Calculated properties

With r²SCAN+rVV10, we obtain for Rb6ZnTe4 (P63mc, hexagonal) a crystallographic density D_x of 3.87 g/cm^3, a formation energy ΔE_cp relative to the most competing phases of -7 meV per atom and a cohesive energy (E_coh) of 2.65 eV/atom.
With r2SCAN, we obtain for ordered TaO2I0.5Cl0.5 (Amm2, orthorhombic) a crystallographic density D_x of 6.77 g/cm^3, a formation energy ΔE_cp relative to the most competing phases of 10 meV per atom and a cohesive energy (E_coh) of 6.22 eV/atom.
Calculations on RbMg4Bi2Te (P4/mmm, tetragonal) with r²SCAN+rVV10 yield a crystallographic density D_x of 4.66 g/cm^3, a cohesive energy (E_coh) of 2.42 eV/atom and a density of states at the Fermi level of 0.203 per eV per atom.
With r2SCAN, we obtain for LiH2Cl3 (C2/c) a crystallographic density D_x of 1.81 g/cm^3, a formation energy ΔE_cp relative to the most competing phases of 48 meV per atom and a cohesive energy (E_coh) of 2.72 eV/atom.
Calculations on CaMg2GaN3 (Cm, monoclinic) with r2SCAN yield a crystallographic density D_x of 3.67 g/cm^3 and a cohesive energy (E_coh) of 4.07 eV/atom.
With r2SCAN, we obtain for YbGa2 (Fd-3m, cubic) a crystallographic density D_x of 8.93 g/cm^3, a cohesive energy (E_coh) of 3.13 eV/atom and a density of states at the Fermi level of 0.717 per eV per atom.
Calculations on TaPt2Cu (I4/mmm, tetragonal) with PBE yield a crystallographic density D_x of 17.44 g/cm^3, a formation energy ΔE_cp relative to the most competing phases of -9 meV per atom, a cohesive energy (E_coh) of 6.25 eV/atom and a density of states at the Fermi level of 0.38 per eV per atom.
With r2SCAN, we obtain for Dy3Sc2S6 (C2/m, monoclinic) a crystallographic density D_x of 5.46 g/cm^3, a formation energy ΔE_cp relative to the most competing phases of 7 meV per atom and a density of states at the Fermi level of 0.40 per eV per atom.
With r2SCAN, we obtain for BaCaH3 (Pm-3m, cubic) a crystallographic density D_x of 3.40 g/cm^3, a cohesive energy (E_coh) of 2.72 eV/atom and a density of states at the Fermi level of 0.389 per eV per atom.
Calculations on SrPt2Ge2 (I4/mmm, tetragonal) with r2SCAN yield a crystallographic density D_x of 10.30 g/cm^3, a cohesive energy (E_coh) of 4.97 eV/atom and a density of states at the Fermi level of 0.49 per eV per atom.
With rev-vdW-DF2, we obtain for As2Te2Se (R-3m) a crystallographic density D_x of 6.01 g/cm^3 and a formation energy ΔE_cp relative to the most competing phases of -14 meV per atom.
With r2SCAN, we obtain for LuAlCO (P-3m1, trigonal) a crystallographic density D_x of 7.52 g/cm^3, a formation energy ΔE_cp relative to the most competing phases of 5 meV per atom and a cohesive energy (E_coh) of 6.47 eV/atom.